UFeGeN (No. 129) / r2SCAN / σ_abs/V for a small spherical nanoparticle in water at λ = 400–700 nm 14 μm²/μm³ / σ_abs/V for a small spherical nanoparticle in water at λ = 700–1350 nm 6.3 μm²/μm³
Sc₄RuPd₃ (No. 123) / r2SCAN / worst-axis ρ_0λ 13.5 ×10⁻¹⁶ Ω m²
FrVP₂S₇ (No. 5) / r²SCAN+rVV10 / magnitude of m_s(V) with SOC 1.69 Bohr magnetons
Tl2Zr(PO4)2 (P-3) / r2SCAN / mean atoms-in-molecules (AIM) charge on Tl 0.84 e / mean atoms-in-molecules (AIM) charge on Zr 2.82 e / mean atoms-in-molecules (AIM) charge on P 3.88 e / mean atoms-in-molecules (AIM) charge on O -1.53 e
AgCrS₂ (No. 166) / r2SCAN / net magnetization 0.0 Bohr magnetons per atom
Tl₂GeTeO₆ (No. 146) / r²SCAN+rVV10 / Ge 4p electron count per atom (filled states) 1.0 / occupied Ge 4p band center relative to the valence band maximum -5.59 eV / Te 5s electron count per atom (filled states) 0.8 / occupied Te 5s band center relative to the valence band maximum -10.75 eV / Te 5p electron count per atom (filled states) 1.3 / occupied Te 5p band center relative to the valence band maximum -6.37 eV
Rb₃CaMg₂Br₉ (No. 164) / r²SCAN+rVV10 shifted to the HSE06 gap / energy at which direct absorption first reaches 1 per micrometre 5.27 eV / calculated energy difference ΔE (absorption onset minus band gap) 0.44 eV / energy at which direct absorption first reaches 10 per micrometre 6.09 eV / α at 589 nm (direct transitions only) 0.00 per μm / photovoltaic efficiency limit of a 0.5 μm film from direct optical transitions 0.0 %
TiRhAu (No. 44) / r2SCAN / worst-axis ρ_0λ 24.5 ×10⁻¹⁶ Ω m²